DFT results

a 2-atom Ni cluster on Si(111), with one H on each top Si atom, lowest form found, including any reaction with the surface by HSE06+D3(BJ)//r2SCAN+rVV10 (remark: the same calculation in r2SCAN+rVV10 missed its lab check; an atom lies within the surface; the lowest form lies wholly beneath the top layer; includes the cost of raising sunken adatoms to the surface; it reacts with the surface, and a lower structure may well be missing) → energy gain per atom on clustering of isolated adatoms (positive if clustering is favourable) -0.02 eV
rhombohedral perovskite LaAlO3, Ca-Mg pair (Ca_La–Mg_Al), in its lowest form at each charge by HSE06 (remark: rough, as the host's stress is far from linear; the pair may not be bound; not checked against measurements) → lowest of the three principal elastic dipole components, charge -2, Fermi level pinned to the VBM (positive = lattice dilation) 7.6 eV, median eigenvalue of Pij for q = -2 and EF = Ev (positive = lattice expansion) 7.9 eV, P1 in the -2 charge state for EF = Ev (elastic dipole principal values ordered P1 ≥ P2 ≥ P3, positive for dilatation of the crystal) 7.9 eV
zinc-blende BN, Mn substitutional on B (Mn_B), charge 0, spin 2, about D2d symmetry, nucleus: N with 4 B at 1.56 to 1.58 Å, 3.01 Å from the atom with the most spin, mean of 12 alike by HSE06 (remark: the ground state is unsure) → ¹⁴N isotropic hyperfine coupling constant 0.17 MHz, nitrogen-14 anisotropic hyperfine parameter (A∥ − a)/2 0.21 MHz, ¹⁴N quadrupole coupling constant e²qQ/h 0.26 MHz, EFG asymmetry parameter η 0.56, integrated spin magnetization in the atom's Voronoi volume 0.003 electrons, p-orbital spin population in the atom's PAW sphere 0.002 electrons
SiHCl3* dissociation to SiHCl2* and Cl* on CH3CH(CH3)O-precovered (4.4 nm⁻²), Si-terminated C54-TiSi2(111), 1.36 nm² cell by harmonic transition-state theory on optB88-vdW//rev-vdW-DF2 (remark: the same calculation in rev-vdW-DF2 missed its lab check on clean surfaces' barriers; the surface itself rearranges; the layer rearranges into a lower form than its reference; the layer has a lower arrangement that the search missed; counts from the reactant's rearranged layer; the search may have missed a lower arrangement of the layer; the barrier may be too low, as DFT didn't follow the whole path; a lower path may have been missed) → decadic logarithm of the forward rate coefficient in s⁻¹ at 200 °C -4.1, decadic logarithm of the forward rate coefficient in s⁻¹ at 300 °C -1.1, decadic logarithm of the forward rate coefficient in s⁻¹ at 400 °C 1.0
water-induced Si–O bond scission in aqueous Si(OSiH3)F2-OSiH3 (a molecular model of SiO2), 6 further explicit waters, in pure water, associative path by ωB97M-V/C-PCM//B3LYP-D4 (remark: this method missed its lab check) → reactant-complex free energy at 25 °C, referenced to the free reactants 28.1 kJ mol⁻¹, ΔG of TS1 for Si-O bond formation at 25 °C with respect to the separate reactants 44.7 kJ mol⁻¹, ΔG of the first intermediate (adduct) vs. separated reactants at 25 °C 35.1 kJ mol⁻¹, Gibbs free energy of the second intermediate (adduct) relative to the separated reactants at 25 °C 36.7 kJ mol⁻¹, ΔG(TS3, Si–O cleavage + H transfer) vs. separated reactants at 25 °C 48.3 kJ mol⁻¹, ΔG of the product complex vs. separated reactants (25 °C) 33.7 kJ mol⁻¹
diamond (C), Mg-Sn pair (Mg_C–Sn_C), charge +1, spin 1/2, about Cs symmetry, nucleus: C with 4 C at 1.53 to 1.54 Å, 2.37 Å from the atom with the most spin, mean of 2 alike by HSE06 → isotropic HFCC for ¹³C 8.57 MHz, dipolar ¹³C hyperfine coupling constant T (A∥ = a_iso + 2T) 2.31 MHz, integrated spin magnetization in the atom's Voronoi volume 0.016 electrons, s-orbital spin population in the atom's PAW sphere 0.002 electrons, p-orbital spin population in the atom's PAW sphere 0.011 electrons
interstitial oxygen near the interface between amorphous HfO2 and the underlying amorphous InGaZnO4, 5.9 Å into the amorphous InGaZnO4 from interface 2, bonded to 1 In + 1 O + 1 Zn at charge 0, bonded to 1 Ga + 1 In + 1 Zn at charge -2, Fermi level at the VBM of amorphous InGaZnO4, against O2 molecules by HSE06 (remark: one site in one model; its depth differs with its charge; not checked against measurements) → defect formation energy in charge state -1 3.22 eV, defect formation energy in charge state -2 4.63 eV
aqueous cleavage of the Si-Si bond of Si(OH)-Si across the dimer of a nine-atom cage cut from Si(100) and capped with H (a cluster model of silicon) by F⁻, 3 further explicit waters, etchant at 1 mol/L, associative path by ωB97M-V/SMD//B3LYP-D4 (remark: this method missed its lab check) → Eel(TS1, Si-F formation) − Eel(separated reactants) -38.4 kJ mol⁻¹
SiHCl3 adsorbed on the CH2CHCH2-precovered Si-terminated CoSi2(111) surface (6.3 CH2CHCH2/nm²), 1.12 nm² cell by rev-vdW-DF2 (remark: this method missed its lab check on clean surfaces; the surface itself rearranges; the search may have missed a lower arrangement of the layer) → Ead (negative = bound) -0.43 eV, shift in adsorption energy vs. the clean surface (positive if weaker) -0.04 eV
Ti-doped Zn2SnO4 (P4122), 6.25% Ti_Zn, 1.5×10²¹ cm⁻³, periodic array of neutral dopants, site beside 6 O, at the undoped r2SCAN lattice, site symmetry 2, no spin-orbit coupling by r²SCAN (remark: not checked against measurements) → scattering potential of the dopant for conduction electrons (product of cell volume and r.m.s. matrix element, wave vector change 0.81 Å⁻¹, 1.69 eV from the band edge) 13 eV Å³
In-Ga-Zn oxide (amorphous, 4:2:3 metal atomic ratio), Zn atom (bonded to 5 O; 2.59 Å from the defect) at an O vacancy with one H 3.5 Å away (charge -1; as H on metal; the missing O was bonded to 3 In and 1 Zn; the metals nearest to the vacant site are In at 1.9 Å, In at 2.2 Å, In at 2.2 Å, In at 2.4 Å and Zn at 2.9 Å) by LAK on r2SCAN geometries (remark: such values missed their lab check; a learned potential made the glass; it may ionize in a larger cell; metals trap two of the electrons, and in HSE06 such forms are almost never as stable as charge +1) → QCC C_Q for Zn-67 14.4 MHz
gas-phase protolysis Cu(acac)2 + (CH3)2NNH2 → Cu(CH3N(CH3)NH)(acac) + Hacac, Hacac: acetylacetone (enol), acac: acetylacetonate by ωB97M-V//ωB97X-D3(BJ) → Eckart tunnelling factor κ at 100 °C for the highest TS 1, Eckart tunnelling factor κ at 200 °C for the highest TS 1, Eckart tunnelling factor κ at 300 °C for the highest TS 1, Eckart tunnelling factor κ at 400 °C for the highest TS 1
HfO2/SiO2 on a (110)-oriented silicon substrate, Hf atom (bonded to 6 O at 1.94 to 2.44 Å; 2.0 Å from the defect's centre; 3.4 Å into the amorphous HfO2 from the SiO2/HfO2 interface nearest the channel's upper face) at an O vacancy (charge +2; 3.5 Å into the amorphous HfO2 from the SiO2/HfO2 interface nearest the channel's upper face) in a stack by HSE06 (remark: one small model of the interface; includes a wider rearrangement of the stack; atoms move off their sites; the defect has rebonded away from its first site) → ground-state IAO charge of Hf 1.53 e
a-In-Zn-O (cation ratio In:Zn = 1:3), 12 O atoms (those within 4 Å of the defect) at an O vacancy (charge 0; the missing O was bonded to 2 In and 2 Zn; nearest metals In at 1.5 Å, In at 2.0 Å, Zn at 2.5 Å, Zn at 2.9 Å and Zn at 3.0 Å) by r²SCAN (remark: not checked against measurements; a learned potential made the glass; includes a lasting rearrangement of the glass) → average initial-state O 1s core-level binding energy shift relative to the same atoms in the defect-free structure 0.08 eV
In-Ga-Zn oxide (amorphous, 1:1:4 metal atomic ratio), O atom (bonded to 2 In and 2 Zn; 2.76 Å from the defect) (the lower in coupling of 2 such) at an O vacancy holding two H (charge 0; as two H on metals; the missing O was bonded to 2 In and 2 Zn; nearest metals In at 2.0 Å, Zn at 2.1 Å, Zn at 2.2 Å, In at 2.9 Å and Ga at 3.1 Å) by LAK on r2SCAN geometries (remark: such values missed their lab check; a learned potential made the glass) → C_Q (e²qQ/h) of ¹⁷O 1.94 MHz
wurtzite ZnO, In-vacancy pair (In_Zn–V_O), net spin 0 μB at charge +3 and 1 μB at charge +2, in a metastable form at charge +3 by DD-r2SCAN (remark: one charge is never the lowest (negative U); the pair isn't bound at some charges; such values missed their lab check) → vertical luminescence energy for conduction-band electron capture, initial defect charge +3 0.99 eV, E_opt (vertical), hole photoionization to the valence band from charge +3 2.36 eV
dissociation of adsorbed Ir(hfac)(CO)2 into adsorbed Ir(CF3C(O)CC(CF3)O)(CO)2 and adsorbed H on Ir(211) carrying 7.7 preadsorbed O atoms per nm², 1.82 nm² cell, hfac: hexafluoroacetylacetonate by harmonic transition-state theory on RPBE//rev-vdW-DF2 (remark: the barrier may be far too high, as the path may not begin at the reactant's lowest pose; may be too fast, as any rise to the separated fragments isn't counted) → common logarithm of the reaction probability per surface collision from the gas phase at 300 °C, layer blocking not included -48.5
gas-phase reaction between SiH2Cl2 and GeH2 yielding the insertion product GeH3SiHCl2 by ωB97M-V//ωB97X-D3(BJ) (remark: this method missed its lab check on activation energies; a lower saddle may exist) → enthalpy of activation at 298 K (singlet pathway, from separated reactants) -11.6 kJ mol⁻¹
H loss from Ta(CH3O)(NH3)* to give Ta(CH3O)(NH2)* and H* on the N-terminated (10-11) facet of epsilon-TaN by harmonic transition-state theory on optB88-vdW//rev-vdW-DF2 (remark: the same calculation in rev-vdW-DF2 missed its lab check on barriers) → decadic logarithm of the forward rate coefficient in s⁻¹ at 200 °C 8.5, decadic logarithm of the forward rate coefficient in s⁻¹ at 300 °C 9.2, decadic logarithm of the forward rate coefficient in s⁻¹ at 400 °C 9.7, log10 kb (s⁻¹ per site, unit coverages) at 300 °C -4.9
Al-substituting Cu at the [001] symmetric tilt Σ5 (210) grain boundary in CsCl-type NiAl, substituting for Al 1.9 Å from the boundary plane, one solute atom per 0.73 nm² by r²SCAN (remark: not checked against measurements) → impurity segregation energy with respect to a substitutional lattice site in bulk NiAl (negative if bound) -0.05 eV
Mg in place of one Mo atom 1.2 Å below the Si-terminated hexagonal MoSi2(10-11) surface, Mg relaxes off the site by r2SCAN+rVV10 on rescaled rev-vdW-DF2 geometries (remark: the same calculation in rev-vdW-DF2 missed its lab check on pure metals) → substitution energy of Mg for Mo relative to bulk Mg and bulk Mo 1.37 eV, segregation energy relative to the equivalent site 4.6 Å below the surface (negative if this site is favored) -1.45 eV
amorphous In-Ga-Zn oxide (In:Ga:Zn = 3:2:1), O atom (neighbours Ga at 1.88 Å (which has 6 O), Ga at 1.92 Å (5 O), Zn at 1.94 Å (4 O), Zn at 2.37 Å (5 O)), defect-free, quenched sample 6 by r²SCAN (remark: not checked against measurements; a learned potential made the glass) → O 1s binding energy shift in the initial-state approximation, relative to the O mean in the pristine film -0.08 eV
isolated Pt atom on free-standing monolayer 1H-MoS2 stretched biaxially by 4%, with two closest-spaced S vacancies on opposite faces by HSE06+rVV10 on r2SCAN+rVV10 geometries (remark: the same calculation in r2SCAN+rVV10 missed its lab check) → binding energy at the most stable site, relative to the free atom (positive = bound) 5.91 eV, most favorable site energy, adatom on the perfect sheet as reference -2.76 eV
amorphous Ga-Zn oxide (Ga:Zn = 2:1), O atom (bonded to 3 Ga; to 2 Ga and 1 Zn without the defect; 3.85 Å from the defect) at an O vacancy holding one H (charge -1; as H on metal; the missing O was bonded to 2 Ga and 1 Zn; nearest metals Ga at 1.4 Å, Zn at 1.8 Å, Ga at 2.2 Å, Ga at 3.1 Å and Ga at 3.2 Å) by r²SCAN (remark: such values missed their lab check; a learned potential made the glass; metals trap two of the electrons; the sign means little, as η is near 1) → C_Q (e²qQ/h) of ¹⁷O 3.96 MHz, EFG asymmetry parameter η 0.99